Simulation summary

ordered Mg0.5Zn0.5SiO3 [R3, No. 146], substitutional vanadium on the Si site (site 1 of 2), 1 in 8 by HSE → computed gap between filled and empty levels 3.257 eV, net spin moment of the cell 1 μB, largest spin moment on one atom 0.798 μB
SnGeO4 [P21/c], (010) surface, 7.5 Å film by GGA-PBE → electron affinity 6.4 eV
SnSSe [Cm, No. 8] by PET-OMat-S+D3(BJ) (machine-learned potential) → formation energy -0.5 eV/atom
Al2O3 [R3m], (11-20) surface, 4.5 Å film by r²SCAN → electron affinity 3.0 eV; vs measured: Al2O3 (amorphous): electron affinity 3 eV
SnSeTe [P3m1, No. 156], (11-20)-oriented surface, 4.1 Å film by GGA-PBEsol → work function 4.7 eV
LuRuB4 [Pbam], C substituting for B (site 1 of 4), 6.25% C by GGA-PBEsol → density of states within about 0.4 eV of the Fermi level 0.237 states/eV per atom
Na2Zn2O3 [P21/c, No. 14], neutral O-site vacancy (VO) (6-fold site), 28-atom cell by r²SCAN → largest shift of a host atom 0.554 Å
ScV2N2Br [P-6m2, No. 187] by GGA-PBE → formation energy -0.9 eV/atom
ordered CrW0.5Mo0.5N2 [P3m1, No. 156], substitutional Ti on the Mo site (TiMo), 1 in 4 by GGA-PBEsol (remark: doubtful: it includes the strain energy of another functional's geometry) → substitution energy -2.5 eV
cubic antiperovskite Ba3NBi, substitutional C on the N site (CN), 14.3% C by GGA-PBEsol → lattice constant a 5.506 Å, mean distance from the doped site to its 6 nearest neighbours 2.807 Å, change in volume per atom 0.649 %
CoNiGeSi [Pmm2, No. 25], (110)-oriented surface, 6.7 Å film by r²SCAN → mean distance to the nearest neighbour 2.315 Å, distance between the film's outermost nuclei 4.696 Å, shortest distance between two atoms 2.205 Å
ordered HgSe0.25S0.75 [P-43m, No. 215] by optB88-vdW → computed gap between filled and empty levels 0.000 eV
Li2CrO3 [Cc, No. 9], (010)-oriented surface, 12.7 Å film by LDA → density of states within about 0.2 eV of the Fermi level 0.390 states/eV per atom, spin polarisation near the Fermi level 99.97 %, largest spin moment on one atom 2.430 μB
ordered Na0.75Li0.25H [Pm-3m, No. 221] by WC (remark: doubtful: it includes the strain energy of another functional's geometry) → energy of mixing from LiH and NaH in the Fm-3m structure 42.63 meV/atom
NaSc3HgSb3As [R3m, No. 160] by revTPSS → computed band gap 0.3 eV
B20 CoGe [P213], neutral Ge vacancy, 32-atom cell by GGA-PBE → mean outward shift of the defect site's first shell of neighbours -0.038 Å, largest shift of a host atom 0.151 Å